Formula; Space group; Method; Strongest infrared line [cm-1]; Strongest infrared line's intensity [km/mol]; Total infrared intensity [km/mol]; Highest polar longitudinal frequency [cm-1]
Ag₂GeTeO₆; R3; r2SCAN; 514; 2211; 5639; 699
MgHgSe₂; Cm; r²SCAN+rVV10 and r²SCAN; 277; 238; 962; 315
köttigite (Zn₃(AsO₄)₂·8H₂O); -; r²SCAN+rVV10 and r²SCAN; 3174; 8758; 36821; 3516
Ce₃BeCrS₇; P6₃; r²SCAN+U and PBEsol+U; 163; 1221; 6344; 534